At the r²SCAN level, an O atom (bonded to 2 In and 1 Ga; 3.90 Å from the defect) at an O vacancy holding one H (charge +1; as H on metal; the missing O was bonded to 2 In and 1 Ga; nearest metals In at 1.9 Å, Ga at 2.0 Å, In at 2.5 Å, In at 3.4 Å and In at 3.4 Å) in amorphous In-Ga oxide (In:Ga = 2:1) (remark: not checked against measurements; a learned potential made the glass; without the cell's charged background, about 0.2 eV higher per unit of positive charge; with the core hole its sign may differ) shows an O 1s BE shift (initial state only) vs. mean O BE of the defect-free film of -0.01 eV and an initial-state O 1s core-level shift (CLS) from the same atom's binding energy in the pristine structure of 0.08 eV.
According to r²SCAN, an O atom (bonded to 2 In and 1 Ga; 2.80 Å from the defect) at an O vacancy holding one H (charge -1; as H on metal; the missing O was bonded to 1 In and 2 Ga; nearest metals Ga at 1.3 Å, Ga at 1.8 Å, In at 2.4 Å, Ga at 3.1 Å and Ga at 3.6 Å) in a-InGaO (In:Ga = 1:5) (remark: not checked against measurements; a learned potential made the glass; the structure isn't a minimum in HSE06; it may ionize in a larger cell; metals trap two of the electrons, and in HSE06 such forms are almost never as stable as charge +1; without the cell's charged background, about 0.2 eV higher per unit of positive charge; with the core hole its sign may differ) has an O 1s BE shift (initial state only) vs. mean O BE of the defect-free film of -0.59 eV and an initial-state O 1s core-level shift (CLS) from the same atom's binding energy in the pristine structure of -0.15 eV.
According to r²SCAN, an O atom (bonded to 2 In and 2 Ga; 2.61 Å from the defect) at an O vacancy (charge 0; the missing O was bonded to 3 In; nearest metals In at 1.7 Å, In at 2.1 Å, In at 2.5 Å, In at 3.1 Å and In at 3.1 Å) in amorphous indium gallium zinc oxide with an atomic ratio of In:Ga:Zn = 4:1:1 (remark: not checked against measurements; a learned potential made the glass; it may ionize in a larger cell; with the core hole its sign may differ) has an O 1s BE shift (initial state only) vs. mean O BE of the defect-free film of 0.21 eV and an initial-state O 1s core-level shift (CLS) from the same atom's binding energy in the pristine structure of 0.37 eV.
According to r²SCAN, an O atom (bonded to 3 In and 1 Zn; 3.77 Å from the defect) at an O vacancy (charge 0; the missing O was bonded to 3 In and 1 Zn; nearest metals In at 2.0 Å, In at 2.1 Å, In at 2.5 Å, Zn at 2.8 Å and In at 3.0 Å) in a-InZnO (In:Zn = 2:1) (remark: not checked against measurements; a learned potential made the glass; it may ionize in a larger cell; with the core hole its sign may differ) has an O 1s BE shift (initial state only) vs. mean O BE of the defect-free film of 0.16 eV and an initial-state O 1s core-level shift (CLS) from the same atom's binding energy in the pristine structure of 0.19 eV.
According to r²SCAN, an O atom (bonded to 1 Ga and 3 Zn; to 1 Ga and 2 Zn without the defect; 2.49 Å from the defect) at interstitial H (charge -1; as H on metal; nearest metals Zn at 1.7 Å, Ga at 1.7 Å, Ga at 2.7 Å, Zn at 2.8 Å and Zn at 3.1 Å) in a-GaZnO (Ga:Zn = 1:2) (remark: not checked against measurements; a learned potential made the glass; usually not the lowest form at this charge; without the cell's charged background, about 0.2 eV higher per unit of positive charge; with the core hole its sign may differ) has an O 1s BE shift (initial state only) vs. mean O BE of the defect-free film of -0.21 eV and an initial-state O 1s core-level shift (CLS) from the same atom's binding energy in the pristine structure of 0.01 eV.
At the r²SCAN level, an O atom (bonded to 2 In and 2 Zn; 2.99 Å from the defect) at an O vacancy (charge 0; the missing O was bonded to 1 In and 2 Zn; nearest metals Zn at 1.8 Å, In at 1.8 Å, Zn at 1.8 Å, In at 3.4 Å and In at 3.4 Å) in amorphous In-Ga-Zn oxide (In:Ga:Zn = 1:3:2) (remark: not checked against measurements; a learned potential made the glass; with the core hole its sign may differ) shows an O 1s BE shift (initial state only) vs. mean O BE of the defect-free film of -0.29 eV and an initial-state O 1s core-level shift (CLS) from the same atom's binding energy in the pristine structure of -0.10 eV.
According to r²SCAN, an O atom (bonded to 2 In and 2 Zn; 3.35 Å from the defect) (the lower in shift of 2 such) at an O vacancy (charge 0; the missing O was bonded to 1 In and 2 Zn; nearest metals Zn at 1.7 Å, In at 1.8 Å, Zn at 2.3 Å, Zn at 3.4 Å and Zn at 3.5 Å) in a-InZnO (In:Zn = 1:1) (remark: not checked against measurements; a learned potential made the glass; the structure isn't a minimum in HSE06; with the core hole its sign may differ) has an O 1s BE shift (initial state only) vs. mean O BE of the defect-free film of -0.10 eV and an initial-state O 1s core-level shift (CLS) from the same atom's binding energy in the pristine structure of -0.15 eV.
At the r²SCAN level, an O atom (bonded to 3 In and 1 Zn; 3.40 Å from the defect) at an O vacancy holding one H (charge +1; as H on metal; the missing O was bonded to 3 In and 1 Zn; nearest metals In at 2.2 Å, In at 2.3 Å, Zn at 2.7 Å, In at 2.7 Å and Zn at 3.6 Å) in amorphous indium gallium zinc oxide with an atomic ratio of In:Ga:Zn = 10:1:1 (remark: not checked against measurements; a learned potential made the glass; without the cell's charged background, about 0.2 eV higher per unit of positive charge; with the core hole its sign may differ) shows an O 1s BE shift (initial state only) vs. mean O BE of the defect-free film of 0.69 eV and an initial-state O 1s core-level shift (CLS) from the same atom's binding energy in the pristine structure of 0.19 eV.
At the r²SCAN level, an O atom (bonded to 3 In and 1 Zn; 2.61 Å from the defect) at an O vacancy holding two H (charge 0; as two H on metals; the missing O was bonded to 4 In; nearest metals In at 2.2 Å, In at 2.3 Å, In at 2.4 Å, In at 2.8 Å and Zn at 3.0 Å) in amorphous In-Ga-Zn oxide (In:Ga:Zn = 2:1:3) (remark: not checked against measurements; a learned potential made the glass; with the core hole its sign may differ) shows an O 1s BE shift (initial state only) vs. mean O BE of the defect-free film of 0.32 eV and an initial-state O 1s core-level shift (CLS) from the same atom's binding energy in the pristine structure of 0.13 eV.
At the r²SCAN level, an O atom (bonded to 2 Ga and 1 Zn; 3.01 Å from the defect) at an O vacancy (charge +2; the missing O was bonded to 1 In, 1 Ga and 2 Zn; nearest metals Zn at 1.9 Å, Ga at 2.0 Å, Zn at 2.4 Å, In at 2.5 Å and Ga at 3.2 Å) in am-InGaZnO4 (remark: not checked against measurements; a learned potential made the glass; without the cell's charged background, about 0.2 eV higher per unit of positive charge; with the core hole its sign may differ) shows an O 1s BE shift (initial state only) vs. mean O BE of the defect-free film of 0.20 eV and an initial-state O 1s core-level shift (CLS) from the same atom's binding energy in the pristine structure of 0.25 eV.
According to r²SCAN, an O atom (bonded to 2 In and 2 Zn; 3.26 Å from the defect) at interstitial H (charge -1; as a hydroxyl; nearest metals Zn at 2.4 Å, Zn at 2.6 Å, Zn at 2.7 Å, Zn at 2.9 Å and Zn at 3.0 Å) in a-InZnO (In:Zn = 1:5) (remark: not checked against measurements; a learned potential made the glass; it may ionize in a larger cell; metals trap two of the electrons, and in HSE06 such forms are almost never as stable as charge +1; without the cell's charged background, about 0.2 eV higher per unit of positive charge; with the core hole its sign may differ) has an O 1s BE shift (initial state only) vs. mean O BE of the defect-free film of 0.06 eV and an initial-state O 1s core-level shift (CLS) from the same atom's binding energy in the pristine structure of -0.06 eV.
At the r²SCAN level, an O atom (neighbours Zn at 1.95 Å (which has 3 O), In at 2.08 Å (5 O), In at 2.11 Å (6 O), In at 2.34 Å (6 O); 2.98 Å from the defect) at interstitial H (charge -1; as H on metal; nearest metals Zn at 1.7 Å, In at 2.2 Å, In at 2.4 Å, Zn at 3.1 Å and In at 3.1 Å) in a-InZnO (In:Zn = 5:1) (remark: not checked against measurements; a learned potential made the glass; usually not the lowest form at this charge; includes a lasting rearrangement of the glass; without the cell's charged background, about 0.2 eV higher per unit of positive charge; with the core hole its sign may differ) shows an O 1s BE shift (initial state only) vs. mean O BE of the defect-free film of 0.35 eV and an initial-state O 1s core-level shift (CLS) from the same atom's binding energy in the pristine structure of 0.34 eV.
At the r²SCAN level, an O atom (bonded to 3 In; 3.11 Å from the defect) at an O vacancy holding two H (charge +2; as one H on metal and a hydroxyl; the missing O was bonded to 2 In and 1 Ga; nearest metals Ga at 1.8 Å, In at 2.3 Å, In at 2.4 Å, Zn at 3.4 Å and Zn at 3.7 Å) in amorphous indium gallium zinc oxide with an atomic ratio of In:Ga:Zn = 5:1:6 (remark: not checked against measurements; a learned potential made the glass; without the cell's charged background, about 0.2 eV higher per unit of positive charge; with the core hole its sign may differ) shows an O 1s BE shift (initial state only) vs. mean O BE of the defect-free film of -0.08 eV and an initial-state O 1s core-level shift (CLS) from the same atom's binding energy in the pristine structure of 0.03 eV.
At the r²SCAN level, an O atom (bonded to 2 Ga and 1 Zn; 3.13 Å from the defect) at interstitial H (charge -1; as H on metal; nearest metals Zn at 1.6 Å, Zn at 1.8 Å, Ga at 2.9 Å, Zn at 3.2 Å and Zn at 3.3 Å) in a-GaZnO (Ga:Zn = 1:1) (remark: not checked against measurements; a learned potential made the glass; usually not the lowest form at this charge; without the cell's charged background, about 0.2 eV higher per unit of positive charge; with the core hole its sign may differ) shows an O 1s BE shift (initial state only) vs. mean O BE of the defect-free film of 0.56 eV and an initial-state O 1s core-level shift (CLS) from the same atom's binding energy in the pristine structure of 0.17 eV.
At the r²SCAN level, an O atom (bonded to 1 In and 2 Ga; 3.11 Å from the defect) at interstitial H (charge -1; as a hydroxyl; nearest metals Ga at 2.3 Å, Ga at 2.3 Å, Zn at 2.8 Å, Zn at 3.0 Å and In at 3.0 Å) in amorphous indium gallium zinc oxide with an atomic ratio of In:Ga:Zn = 1:2:1 (remark: not checked against measurements; a learned potential made the glass; metals trap two of the electrons, and in HSE06 such forms are almost never as stable as charge +1; includes a lasting rearrangement of the glass; without the cell's charged background, about 0.2 eV higher per unit of positive charge; with the core hole its sign may differ) shows an O 1s BE shift (initial state only) vs. mean O BE of the defect-free film of -0.48 eV and an initial-state O 1s core-level shift (CLS) from the same atom's binding energy in the pristine structure of -0.21 eV.
At the r²SCAN level, an O atom (bonded to 1 In, 1 Ga and 1 Zn; 2.26 Å from the defect) at an O vacancy (charge +2; the missing O was bonded to 2 In, 1 Ga and 1 Zn; nearest metals Ga at 2.1 Å, Zn at 2.4 Å, In at 2.4 Å, In at 2.7 Å and Ga at 3.0 Å) in amorphous indium gallium zinc oxide with an atomic ratio of In:Ga:Zn = 2:1:2 (remark: not checked against measurements; a learned potential made the glass; includes a lasting rearrangement of the glass; without the cell's charged background, about 0.2 eV higher per unit of positive charge; with the core hole its sign may differ) shows an O 1s BE shift (initial state only) vs. mean O BE of the defect-free film of 0.39 eV and an initial-state O 1s core-level shift (CLS) from the same atom's binding energy in the pristine structure of 0.36 eV.